Calculated properties

## MgNi2In, (10-10)-oriented film, ~11 Å thick, indexed on the ordered crystal's axes, outermost In replaced by Al
DFT-HSE06 results
DOS near EF (about ±0.2 eV): 0.483 states/eV per atom